PbSnTeSe (No. 11) | PBEsol | E_f -0.41 eV atom⁻¹
Ru2Rh (No. 139) | HSE06 | calculated band gap E_g 0.00 eV
Na2La2Se3S (No. 8) | r²SCAN+D3(BJ)-ATM (remark: doubtful) | average electron effective mass 0.63 m₀
zinc blende CuO | HISS | average DOS within approximately ±0.2 eV of the Fermi level 0.811 states/eV per atom | ⟨v_F⟩ 4.074 10⁵ m/s
Cd3HgSb4As4 (No. 160), +3% biaxial strain in the (0001) plane | r²SCAN-L | average DOS within approximately ±0.4 eV of the Fermi level 0.323 states/eV per atom | half-trace of the in-plane stress tensor (compression negative) 1.565 GPa
Al2Tl2SSe3 (No. 156), -3% biaxial strain in the (0001) plane | LDA | strain energy 15.88 meV/atom | half-trace of the in-plane stress tensor (compression negative) -4.067 GPa
LiCu2SbS4 (No. 121) | PBEsol | elastic stiffness c44 28.99 GPa | largest normal-mode wavenumber at the simulation cell's Brillouin-zone center 394.5 cm-1 | energy relative to the composition-weighted average of Cu3SbS4 and Li3SbS4 in their I-42m forms 3.215 meV/atom | isotropic Poisson ratio (VRH) 0.334 | longitudinal wave speed c_L in a polycrystal 4.652 km s⁻¹ | isotropic aggregate V_S 2.323 km s⁻¹
Bi2Te5 (No. 12) | HSE06+D3(BJ) | E_f -0.02 eV atom⁻¹
LuTl2InCl6 (R3) | PBEsol | static ε_r 12.6
In2AlBAs4 (Amm2), +0.75% biaxial strain in the (001) plane | r2SCAN | longest B bond length in the first coordination shell 2.333 angstrom | lattice strain perpendicular to the (001) planes -0.729 %
Pd6CuAg2Zn3 (P-1) | PBEsol | longitudinal wave speed c_L in a polycrystal 4.550 km s⁻¹ | isotropic aggregate V_S 2.046 km s⁻¹ | θ_D from elastic constants 282.7 K
Y2Pt6B (No. 225), on the lattice of Y2Ni6B | r²SCAN+rVV10 | average DOS within approximately ±0.2 eV of the Fermi level 0.623 states/eV per atom
MgAu2ZnSn (P3m1) | r²SCAN+SOC | calculated band gap E_g 0.00 eV
CdHgZnTe3 (No. 156) | TASK | direction-averaged hole mass m_h (harmonic mean) 0.179 m₀
WAu (Cmme), on the lattice of NbAu | r²SCAN+SOC | calculated band gap E_g 0.00 eV
HgF (I4/mmm), at 8 GPa | HSE06+D3 (remark: doubtful: two programs disagree under rVV10) | mean nearest-neighbour distance 2.187 angstrom | minimum distance from F to its nearest neighbors 2.187 angstrom | longest F bond length in the first coordination shell 2.187 angstrom
Cu2Sn (No. 164) | r2SCAN | average DOS within approximately ±0.2 eV of the Fermi level 0.289 states/eV per atom
TaTiVCu (Ama2) | optB88-vdW | V/N 15.0 Å³ per atom
AlIn3O4Cl4 (No. 42) | rVV10 | K_0 39 GPa
LuHfSbO6 (No. 149), on the lattice of LaHfSbO6 | DD-r²SCANH+SOC | calculated direct band gap 5.904 eV
LuO2 (No. 2), on the lattice of LaO2 | mTASK | calculated band gap E_g 0.00 eV
Ba2Ag2S2Se (No. 12) | PBEsol (remark: doubtful) | relative permittivity ε_r (electronic contribution, averaged over directions) 7.297 | directionally averaged long-wavelength refractive index 2.701
Sc4Ga3Si5 (No. 8) | r2SCAN (remark: without LO-TO splitting) | highest phonon wavenumber at q = 0 (without LO–TO splitting) 345 cm-1
GeS2 (P3121) | HSE06 | calculated direct band gap 3.080 eV
CsMgAgS2 (No. 67) | PBEsol | modulus of rigidity (Hill average) 10.67 GPa | E_VRH 27.72 GPa | isotropic Poisson ratio (VRH) 0.298 | longitudinal wave speed c_L in a polycrystal 2.998 km s⁻¹ | isotropic aggregate V_S 1.607 km s⁻¹
KRbCdFCl3 (No. 44) | SevenNet-l3i5 (machine-learned potential) (remark: doubtful: the cell and its end members may not have kept one structure) | energy relative to the composition-weighted average of Rb2CdFCl3 and K2CdFCl3 in their Immm forms 0.661 meV/atom
NiAu4Ag (No. 123), +1.5% shear strain between [100] and [001] | PBEsol | frequency of the lowest Γ-point optical mode (negative values denote imaginary frequencies) 49.83 cm-1
Li2H4O2BrI (No. 25), +1% uniaxial strain along [001] | LDA | calculated band gap E_g 3.82 eV
GaAl2N3 (No. 139) | r2SCAN | frequency of the lowest Γ-point optical mode (negative values denote imaginary frequencies) 199.9 cm-1 | average κ_L at 300 K 28.80 W/mK | lattice thermal conductivity perpendicular to the c axis at 300 K 32.40 W/mK | Tr(κ_L)/3 at 300 K with zero isotopic mass variance 29.02 W/mK
In4AlPAs4 (No. 44) | AM05 | V/N 26.6 Å³ per atom
K2Ba2AsP (No. 115) | HSEsol+SOC | calculated direct band gap 1.537 eV
LaSi2NbO8 (No. 82) | r2SCAN | V/N 10.7 Å³ per atom